First-principles data

Crystal	System	Method	Remark	net atomic charge on the attacked Ge (Bader) [e]	Atoms-in-molecules (AIM) net charge of the leaving sulfur [e]	Bader charge of the bromine from the molecule [e]	Atoms-in-molecules (AIM) net charge of the transferred hydrogen [e]
non-crystalline GeS$_{2}$	reaction Ge-S + HBr → Ge-Br + H-S of one molecule with one Ge-S bond, in the final state of the reaction at Ge in 4-fold S coordination, cleaving a typical 2.21 Å bond to S that linked 2 Ge at an angle of 98°	r²SCAN+rVV10	a learned potential made the glass; other bonds change too	1.36	-0.39	-0.41	0.04